Simulation summary

r2SCAN predicts that monoclinic HfZrCoNi3Si4 (space group #3) has a mean distance from Hf to its 16 nearest neighbours of 2.964 Å and a mean distance from Zr to its 16 nearest neighbours of 2.965 Å.